Calculated properties

An O atom (bonded to 2 In and 1 Ga; 3.37 Å from the defect) at interstitial H (charge +1; as a hydroxyl; nearest metals Ga at 2.5 Å, In at 2.8 Å, In at 2.9 Å, In at 3.0 Å and In at 3.0 Å) in low-density amorphous structure of InGaZnO4 at 4.75 grams per cubic centimetre was studied in HSE06 on r2SCAN geometries (remark: such values missed their lab check; a learned potential made the glass; includes a lasting rearrangement of the glass), where its ¹⁷O quadrupole coupling constant (C_Q) equals -4.15 MHz.